Calculated properties

crystal	space group	theory	formation enthalpy [eV atom⁻¹]
Al₅InSb₆	#8	r2SCAN+rVV10	-0.18
Pt₃PdSe₄	#84	r²SCAN	-0.38
NiMgPr₂O₆	#148	r²SCAN	-2.76
ZnB2S4	I-4	r²SCAN	-0.60